Calculated properties

crystal, space group, system, method, remark, result
ErPtP, F-43m, -, PBEsol+SOC, -, net spin moment 0.9 μB/atom
InScO3, Imma, -, HSE, -, ΔH_f -2.5 eV per atom
Ba₂SrRuS₆, R-3, -, PBEsol+SOC, not the ground state, electronic DOS in a window of about ±0.2 eV centered on the Fermi energy 0.971 states/eV per atom; max. atomic spin moment m_s 1.180 Bohr magnetons; maximum magnitude of the site-projected orbital moment 0.009 Bohr magnetons
SrEuIr₄Ge₄, Cmmm, -, r²SCAN, -, calculated band gap 0.0 eV
HgGa4As4S, R3m, -, SCAN0, -, calculated band gap 1.8 eV
LaScS₂, R3m, cell parameters taken from LaYS₂, rSCAN, -, electronic DOS in a window of about ±0.2 eV centered on the Fermi energy 0.335 states/eV per atom
InGaS₂Se, Cm, (001)-plane biaxial strain: +0.75%, r²SCAN, without LO-TO splitting, highest Γ-point phonon frequency 325 1/cm
AgPdIn2Bi2, F222, -, PET-OMat-S (machine-learned potential), -, ΔH_f -0.1 eV per atom